{"formula": "amorphous In-Ga-Zn oxide (In:Ga:Zn = 1:3:2)", "case": "Ga atom (bonded to 4 O; 3.83 Å from the defect) at an O vacancy (charge 0; the missing O was bonded to 1 In and 2 Zn; nearest metals Zn at 1.8 Å, In at 1.8 Å, Zn at 1.8 Å, In at 3.4 Å and In at 3.4 Å)", "xc": "DFT (r2SCAN)", "remark": "not checked against measurements; a learned potential made the glass; with the core hole its sign may differ", "Ga 1s binding energy shift in the initial-state approximation, relative to the Ga mean in the pristine film [eV]": 0.12, "defect-induced initial-state shift in the Ga 1s binding energy of the same atom [eV]": 0.01}
{"formula": "wurtzite GaN", "sg": "P63mc", "case": "F on N's site next to Li on Ga's site, charge +1, spin 1/2, about Cs symmetry, nucleus: N with 4 Ga at 1.95 to 1.96 Å, 3.0 Å from the atom with the most spin, mean of 2 alike", "xc": "r2SCAN on HSE06 geometries", "e²Qq/h (¹⁴N) [MHz]": 0.29, "Voronoi spin population of the atom [electrons]": 0.050}
{"formula": "Si", "case": "Ni–Se complex (Ni_i–Se_Si), charge +1, spin 1/2, about Cs symmetry, nucleus: Ni with 5 Si at 2.31 to 2.41 Å and 1 Se at 2.43 Å, part of the defect, 4.6 Å from the atom with the most spin", "xc": "hybrid DFT (HSE06)", "remark": "transition-metal guests' couplings missed their lab check; probably depends on the cell's size", "A_iso(⁶¹Ni) [MHz]": -158, "⁶¹Ni anisotropic hyperfine coupling (A∥ − A_iso)/2 [MHz]": 3.52}
{"formula": "a 4-atom Au cluster on TiN(111), with a full layer of F in the places of the next N", "case": "lowest form found, unreacted with the surface", "xc": "DFT (PBEsol)", "remark": "the same calculation in r2SCAN+rVV10 missed its lab check; a larger cell may hold a lower, longer shape; rests on an intact structure that is metastable against reacting with the surface; an idealized termination", "energy per atom relative to the bulk metal [eV]": 1.90, "Eb = (E_slab + n E_atom − E_cluster/slab)/n [eV]": 1.83, "E_frag (2 + 2 atoms, fragments adsorbed) [eV]": 1.63}